r2SCAN predicts that Ba2CaRuSb3 [Pmmm] has a net magnetic moment μ of 0.00 μ_B/atom.
r²SCAN+U+rVV10 predicts that FeNb2O7 [P1] has a net magnetic moment μ of 0.00 μ_B/atom.
r²SCANh gives Cu3Mg2NaO12Ru2 [Pn-3] a net magnetic moment μ of 0.00 μ_B/atom.
r2SCAN predicts that GeIr2O5 [Cmcm] has a net magnetic moment μ of 0.00 μ_B/atom.
r²SCAN+U gives CuNiCoFeO4 [P21/m] a net magnetic moment μ of 0.00 μ_B/atom.
vdW-DF-cx gives GaSe [C2/m] a net magnetic moment μ of 0.00 μ_B/atom.
r2SCAN predicts that Al2CoSi [P21/c] has a net magnetic moment μ of 0.00 μ_B/atom.
r²SCAN+rVV10 gives GaSnTaO6 [P42nm] a net magnetic moment μ of 0.00 μ_B/atom.
r2SCAN gives VPdAs [P-62m] a net magnetic moment μ of 0.00 μ_B/atom.
r²SCAN+rVV10 gives Bi5LaMn2Sn [R3m] (remark: the magnetic order is undecided) a net magnetic moment μ of 0.39 μ_B/atom.
r²SCAN+rVV10 gives CoMoN3Sr [P-1] a net magnetic moment μ of 0.00 μ_B/atom.
r2SCAN predicts that Al2Co [P4/mmm] has a net magnetic moment μ of 0.00 μ_B/atom.
r2SCAN predicts that MnZn2As2 [P42/nmc] has a net magnetic moment μ of 0.00 μ_B/atom.
r2SCAN predicts that In3O3Y [Cmc21] has a net magnetic moment μ of 0.00 μ_B/atom.
r2SCAN gives CoInSn2 [C2/m] a net magnetic moment μ of 0.00 μ_B/atom.
r²SCAN+rVV10 gives BiFeInTe4 [P21/c] a net magnetic moment μ of 0.00 μ_B/atom.